Calculated properties

BiTe4I [P3m1]; HSE; calculated direct gap Eg^dir 1.14 eV
alpha-dimagnesium tricarbide; r²SCANh; calculated direct gap Eg^dir 3.57 eV; D_calc 2.25 g/cm3; energy above the lowest-energy combination of other phases 67 meV/atom; vs experiment: density = 2.21 g/cm³ (X-ray density)